Compound & Space group & Theory & Result \\
\hline
Li$_3$IrO$_4$ & C2/m & r²SCAN & density 6.39 g/cc; E$_{hull}$ (compound itself excluded from the hull) -18 meV/atom; cohesion energy 4.56 eV/atom \\
Ca$_5$Mn$_3$As$_2$F$_{10}$ & Cm & r2SCAN+U & density 3.83 g/cc; E$_{hull}$ (compound itself excluded from the hull) -17 meV/atom \\
Ni5P & P4/mcc & GGA-PBE & density 7.89 g/cc; E$_{hull}$ (compound itself excluded from the hull) 239 meV/atom; cohesion energy 4.60 eV/atom; DOS at the Fermi level 1.07 per eV per atom \\
silver tetrafluoroaurate & C2/m & r²SCAN & density 6.93 g/cc; E$_{hull}$ (compound itself excluded from the hull) 16 meV/atom; cohesion energy 2.91 eV/atom \\